Compound  Symmetry  Case  Functional  Remark  Result
ScSbSeTe2  R3m  -1% biaxial strain in the (0001) plane, indexed on the ordered cell  r²SCAN  doubtful  electronic density of states near the Fermi level (within about 0.4 eV) 0.036 states/eV per atom
ordered Mg0.5Zn0.5S0.75Se0.25  P3m1  neutral antisite Se on the S sublattice (SeS) (next to 3 Mg and 1 Zn), 32-atom simulation cell  GGA-PBEsol  -  average nearest-neighbor outward relaxation at the defect site 0.081 Å; greatest distance moved by any host atom 0.090 Å
RhNiAs  P4/nmm  (100) surface, 3.6 Å film  GGA-PBEsol  -  WF 4.89 eV
TiMoS2Te2  P3m1  Sn on the Ti site (SnTi), sublattice concentration 1/4  LDA  -  electronic density of states near the Fermi level (within about 0.4 eV) 0.394 states/eV per atom